Computed values

## Cs2AgF4 (space group Cmce)
r²SCAN0 results
Ag spin moment: 0.64 Bohr magnetons